According to DFT-PBE, InGa4AlSb6 in P3m1 has an a-axis lattice constant of 4.447 angstrom and a c of 21.84 angstrom. At the DFT-PBE level, Ge5Si in Imm2, orthorhombic shows a V/N of 23 Å^3/atom. According to PET-MAD-S 1.6 (machine-learned potential), Cd6SnSb in P4/mmm, tetragonal has a second-order elastic constant C11 of 54.00 GPa, a second-order elastic constant C12 of 30.44 GPa, a second-order elastic constant C13 of 42.62 GPa, a second-order elastic constant C33 of 77.25 GPa and a second-order elastic constant C44 of -7.00 GPa. At the SCAN level, Ga substituting for Zn (site 2 of 3) in 9R-ZnS in R3m (8.33% Ga) (remark: doubtful: the moment doesn't fit the electron count, so bands are partly filled on this k-mesh) shows a total spin magnetic moment of the cell of 0.732 Bohr magnetons and a max. atomic spin moment ms of 0.253 Bohr magnetons. At the DFT-PBEsol level, a slab cut parallel to the (110) plane of nickel monoaluminide (NiAl) (ca. 8 Å thick, outermost aluminum exchanged for platinum) shows an average distance from each atom to its closest neighbor of 2.454 angstrom, a height difference Δz between the highest and lowest atoms of 6.423 angstrom and a nearest-neighbour distance from a substitution site to the rest of the slab of 2.493 angstrom. According to DFT-PBE, ordered InP0.5As0.25Sb0.25 in Pmm2, orthorhombic has an a-axis lattice constant of 4.367 angstrom, a unit-cell parameter b of 8.757 angstrom, a c of 6.186 angstrom, a ρ of 5.039 g cm⁻³, an average distance from each atom to its closest neighbor of 2.647 angstrom and an average nearest-neighbor distance around In (CN = 4) of 2.681 angstrom. According to PBEsol+D3, a free-standing 2D crystal of Ga3SeS2 in C2/m, monoclinic (1-layer slab) has an EA of 3.9 eV. According to DFT-PBE, the (11-20) surface of In2AlSb3 in P3m1 (6.8 Å film) (remark: doubtful: it includes the strain energy of another functional's geometry) has a surface energy σ of 0.4 J/m2. When undoped InS (orthorhombic, Pnnm) is measured, the band gap is 1.9 eV. At the r²SCAN+rVV10 level, a neutral native sulfur interstitial in indium monosulfide (InS) in C2/m, monoclinic (biaxial ε∥ = +1% on (001), 36 atoms/cell) shows a calculated width of the largest electronic gap close to EF of 1.121 eV and a calculated gap between the highest occupied and lowest unoccupied levels of 1.121 eV. At the MACE-MPA-0 (machine-learned potential) level, Ti2PtNiGe2 in R3m, rhombohedral shows a V/N of 17 Å^3/atom. At the PET-MAD-S 1.6 (machine-learned potential) level, Hf3Sb2S3 in P-62m, hexagonal shows a V/N of 23 Å^3/atom. At the DFT-PBEsol level, carbon on the germanium site (site 2 of 4) in ordered Ge0.25Si0.75 in R3m, rhombohedral (1 out of 12) (remark: doubtful) shows a substitution energy of 1.2 eV. According to PBE+D3(BJ), a free-standing 2D crystal of CdHgPCl in R3m, rhombohedral (2 monolayers) has a cleavage energy of 0.3 J/m2. At the PET-OMAD-S (machine-learned potential) level, the (100) surface plane of Pd2HgCoO4 in C2/m, monoclinic (film thickness 11.8 Å) shows a surface energy σ of 1.6 J/m2. According to DFT-PBEsol, In6P5As in Cm, monoclinic has a V/N of 26 Å^3/atom. In experiments on BN (cubic, F-43m), the electron affinity is -0.3 eV. At the DFT (r2SCAN) level, a free-standing 2D crystal of boron nitride (BN) in Fmm2, orthorhombic (1-layer slab) shows an EA of 0.8 eV. According to HSE06@PBE, ordered LiSn0.75Ge0.25NO in P1, triclinic has a calculated bandgap of 3.2 eV. According to DFT (LDA), Cs4Ba3Na5 in Amm2, orthorhombic has a V/N of 56 Å^3/atom. At the DFT-PBEsol level, a neutral native gallium interstitial in Ga2S2Se in Cc, monoclinic (30-site supercell) shows a maximum host-atom displacement Δr_max of 1.030 angstrom. At the DFT-PBE level, the (100) surface plane of BaCdSbF in P4/nmm, tetragonal (film thickness 4.6 Å) shows an average distance from each atom to its closest neighbor of 2.695 angstrom and a slab thickness between the outermost nuclei of 3.389 angstrom. According to DFT-PBE, the (110) surface plane of PbSn4SeTe4 in I4mm, tetragonal (film thickness 12.8 Å) has a surface energy σ of 0.1 J/m2. At the SCAN level, a free-standing 2D crystal of BiSbTe3 shows a calculated width of the largest electronic gap close to EF of 0.849 eV and a calculated gap between the highest occupied and lowest unoccupied levels of 0.849 eV. According to PBE0, a free-standing 2D crystal of SnBiSbSe4 in R3m, rhombohedral (2 monolayers) has a calculated bandgap of 1.2 eV. At the DFT-PBEsol level, barium on the sodium site in NaNbSe2 in P63/mmc, hexagonal (12.5% Ba-doped, under +1.2% (0001) epitaxial strain) shows a calculated width of the largest electronic gap close to EF of 0.361 eV and a calculated gap between the highest occupied and lowest unoccupied levels of 0.000 eV. According to SevenNet-0 (machine-learned potential), CaMgNi4O8 in I-4, tetragonal has a G_Hill of 20.87 GPa, an aggregate Young's modulus Y (VRH) of 58.97 GPa, a maximum phonon frequency at Γ (simulation cell) of 590.0 cm^-1, a Hill-averaged Poisson ratio of 0.413, a longitudinal sound velocity vl (polycrystalline) of 5.515 km/s and a transverse acoustic velocity vT in polycrystalline form of 2.127 km/s. At the MACE-MPA-0 (machine-learned potential) level, sodium on the potassium site in potassium chloride (KCl) (1 out of 16) shows a substitution energy of 0.5 eV. According to rSCAN, TaVRu2 in P4/mmm, tetragonal has an average DOS within approximately ±0.2 eV of the Fermi level of 0.877 states/eV per atom and an average Fermi velocity of 3.672 10⁵ m/s. At the r²SCAN+rVV10 level, the (11-20) surface of CoNi in R-3m (6.1 Å film) shows a net magnetization of 1.4 Bohr magnetons per atom. At the DFT-PBEsol level, In2PSb in P3m1 shows a V/N of 30 Å^3/atom. According to DFT-PBE, a neutral chromium vacancy in rutile chromium dioxide in P42/mnm, tetragonal (24-site supercell) has an average DOS within approximately ±0.4 eV of the Fermi level of 0.372 states/eV per atom, an electron spin polarization in an energy window around EF of 86.79 %, a total spin magnetic moment of the cell of 10 Bohr magnetons and a max. atomic spin moment ms of 1.912 Bohr magnetons. According to DFT-PBEsol, a neutral tin vacancy (next to 4 Ge) in ordered Sn0.3Ge0.3Si0.4 in Cm, monoclinic (30-atom simulation cell, with respect to the elemental phases) (remark: doubtful) has an E_form of 1.5 eV. According to DFT (LDA), a slab cut parallel to the (110) plane of vanadium (V) (slab thickness of about 11 Å) has an average DOS within approximately ±0.2 eV of the Fermi level of 1.722 states/eV per atom.